[GGA-PBEsol] In2Ga3As3Sb2 (Cm), neutral Ga_In defect, 30 atoms/cell: calculated energy of the lowest unoccupied state relative to the highest occupied state = 0.000 eV
[GGA-PBEsol] Ca2Mg2CuP3 (P63/mmc), neutral Ca_Mg defect, 48 atoms/cell: calculated energy of the lowest unoccupied state relative to the highest occupied state = 0.444 eV
[r²SCAN] Sb2Se3 (P21/m), As substituting for Se (site 3 of 3), 1 in 24: calculated energy of the lowest unoccupied state relative to the highest occupied state = 0.000 eV
[HSE] W9MoSi17 (C2): calculated energy of the lowest unoccupied state relative to the highest occupied state = 0.000 eV
[RS-DDH] FeSi2 (Cmce), Mn substituting for Fe (site 1 of 2), 1 in 8: calculated energy of the lowest unoccupied state relative to the highest occupied state = 0.695 eV, total spin moment m_s of the cell = 1 μB, maximum site-projected spin moment = 1.355 μB
[SG4] In6P3As2Sb (P1): calculated energy of the lowest unoccupied state relative to the highest occupied state = 0.000 eV
[DD-RSH-CAM] Al5P4Sb (I-4), Sn_P defect, 1 in every 16 substituted: calculated energy of the lowest unoccupied state relative to the highest occupied state = 0.796 eV, total spin moment m_s of the cell = 1 μB, maximum site-projected spin moment = 0.202 μB
[SG4] Sn3Ge4 (Cm), neutral Ge_Sn defect (site 1 of 6), 42 atoms/cell: calculated energy of the lowest unoccupied state relative to the highest occupied state = 0.000 eV